hafnium zirconate (HfZrO4) (#7), complex of aluminum substituting for zirconium and tungsten substituting for hafnium (Al_Zr–W_Hf), polar orthorhombic phase, Hf and Zr in alternate (001) planes, charge 0, spin 1/2, about C1 symmetry, nucleus: Zr with 7 O at 2.03 to 2.31 Å, 3.45 Å from the atom with the most spin; HSE (remark: hardly checked against measurements for such a metal; the isotropic part is numerically unsure by about 3 MHz; the isotropic part lacks core polarization); isotropic ⁹¹Zr hyperfine coupling a: -8.83 MHz